H3PO4-facilitated rupture of the Si–N linkage Si(OH)2-NH by H2O in a cyclic Si(OH)2NH(SiH2NH)2 cluster model of silicon nitride under aqueous conditions, microsolvated by 3 additional waters, etchant at 1 mol L⁻¹, second alternative to the lowest-energy path found, associative mechanism by PBE0-D3(BJ)/SMD//B3LYP-D4 (remark: this method missed its lab check; ωB97M-V's Si-N barriers are far below those from measured etch rates) => free energy of activation ΔG_act (25 °C, max. rise from reactants or any prior minimum) 45.7 kJ mol⁻¹
aqueous-phase Si–F bond cleavage by H2O in a SiH(SiH3)2–F cluster representing silicon after halogen etching, extra explicit H2O: 3, medium: pure water, mechanism: associative by DLPNO-CCSD(T)/CBS//B3LYP-D4 plus ωB97M-V/SMD solvation (remark: this method missed its lab check) => free energy of activation ΔG_act (25 °C, max. rise from reactants or any prior minimum) 86.7 kJ mol⁻¹, log10 of the Eyring rate constant per bond (s⁻¹) in pure water at 25 °C -2.4
aqueous etch step in which H2O, aided by the F⁻ ion, breaks the Si-Ge bond of the SiGe model cluster Si(GeH3)(OH)2-GeH3, 3 extra explicit H2O, [etchant] = 1 M, direct route, no adduct by PBE0-D3(BJ)/SMD//B3LYP-D4 (remark: this method missed its lab check; ωB97M-V's barriers for Ge and SiGe are far above those from measured etch rates) => free energy of activation ΔG_act (25 °C, max. rise from reactants or any prior minimum) 62.4 kJ mol⁻¹, log10 of the reaction rate per bond in 1/s from the Eyring equation at 25 °C with 1 M etchant 1.9
aqueous reaction in which water splits the P-O bond of PO(OH)2-OSi(OH)3 (a molecular model of phosphosilicate glass), in pure water, 3 extra waters treated explicitly, direct reaction without adduct formation, not the most favorable pathway found by LC-ωPBE-D3(BJ)/SMD//B3LYP-D4 (remark: this method missed its lab check) => free energy of activation ΔG_act (25 °C, max. rise from reactants or any prior minimum) 159.3 kJ mol⁻¹
aqueous cleavage of the Si-As bond of Si(OH)3-AsH2 (a cluster model of arsenic-doped silicon) by water, extra explicit H2O: 3, medium: pure water, mechanism: associative by PBE0-D3(BJ)/SMD//B3LYP-D4 (remark: this method missed its lab check) => free energy of activation ΔG_act (25 °C, max. rise from reactants or any prior minimum) 73.9 kJ mol⁻¹, log10 of the Eyring rate constant per bond (s⁻¹) in pure water at 25 °C -0.1
aqueous SiH(SiH3)2-H + H2O reaction (Si-H cleavage, Si cluster model), in pure water, 3 extra waters treated explicitly, direct reaction without adduct formation, not the most favorable pathway found by ωB97M-V/C-PCM//B3LYP-D4 (remark: this method missed its lab check) => free energy of activation ΔG_act (25 °C, max. rise from reactants or any prior minimum) 138.4 kJ mol⁻¹
oxidative attack of aqueous HO2⁻ on the Ge–Si bond of the Ge(SiH3)2F–SiH3 cluster model of SiGe, 3 additional explicit water molecules, 1 M etchant, stepwise oxidation by LC-ωPBE-D3(BJ)/SMD//B3LYP-D4 (remark: this method missed its lab check; ωB97M-V's barriers for Ge and SiGe are far above those from measured etch rates) => activation free energy at 25 °C (largest rise from the reactants or any earlier minimum, on or off the pathway) 76.1 kJ mol⁻¹, log10 of the reaction rate per bond in 1/s from the Eyring equation at 25 °C with 1 M etchant -0.5
the aqueous cleavage of the Si-H bond of Si(SiH3)(PH2)(OH)-H (a cluster model of silicon with phosphorus) by F⁻, 3 further explicit waters, etchant at 1 mol/L, associative path by ωB97M-V/C-PCM//B3LYP-D4 (remark: this method missed its lab check; rough, as its top isn't a saddle) => free energy of activation ΔG_act (25 °C, max. rise from reactants or any prior minimum) 74.1 kJ mol⁻¹, log10 of the reaction rate per bond in 1/s from the Eyring equation at 25 °C with 1 M etchant -0.2